DFT results

| formula | system | functional | remark | result |
|---|---|---|---|---|
| (2×2)-O_hcp/Ru(0001) at θ_O = 0.25 | C atom (in C2H6In; bonded to 3 H and In; one of 2 alike) of the adsorbed product of the step InMe3 → InMe2* + Me*, surface concentration Γ = 0.99 nm⁻² | r2SCAN ΔSCF on r2SCAN+rVV10 geometries | not checked against measurements; the product may have lower forms | ΔBE(C 1s) vs. C bonded to 3 H and In in InMe3(g) (adsorbate-free surface work function added) 0.23 eV; initial-state part of the C 1s shift (relative to C bonded to 3 H and In in gaseous InMe3, after adding the adsorbate-free surface's work function) 1.94 eV; final-state (screening) part of the C 1s shift (relative to C bonded to 3 H and In in gaseous InMe3, after adding the adsorbate-free surface's work function) -1.71 eV |
| clean Rh(111) | C atom (in C2H6Al; bonded to 3 H and Al) of the adsorbed product of the step AlMe3 → AlMe2* + Me*, surface concentration Γ = 1.01 nm⁻² | r2SCAN ΔSCF on r2SCAN+rVV10 geometries | not checked against measurements; the product may have lower forms | ΔBE(C 1s) vs. C bonded to 3 H and Al in AlMe3(g) (adsorbate-free surface work function added) -0.88 eV; initial-state part of the C 1s shift (relative to C bonded to 3 H and Al in gaseous AlMe3, after adding the adsorbate-free surface's work function) 1.02 eV; final-state (screening) part of the C 1s shift (relative to C bonded to 3 H and Al in gaseous AlMe3, after adding the adsorbate-free surface's work function) -1.90 eV |